Computed values

With DFT-r2SCAN, we obtain for Ta4C2SeS3 (Pm, no. 6) (remark: doubtful: it includes the strain energy of another functional's geometry) a mixing enthalpy with respect to R-3m Ta2CS2 and R-3m Ta2CSe2 of 0.306 meV per atom.